Calculated properties

## InSiTe₃ (space group No. 12), temp. 600 K
r²SCAN+rVV10 results
v_median of heat carriers along the axis of smallest κ: 1.4 km/s
median relaxation time of heat-carrying phonons along the lowest-κ direction: 38 ps